DFT results

| compound | space group | functional | volumetric mass density [g/cc] | energy above the lowest-energy combination of other phases [meV atom⁻¹] | E$_{coh}$ per atom [eV per atom] | density of states at the Fermi energy [per eV per atom] |
|---|---|---|---|---|---|---|
| Co$_{2}$Ni$_{3}$Zn$_{5}$ | P4mm | DFT (r2SCAN) | 8.70 | 40 | 3.22 | 0.43 |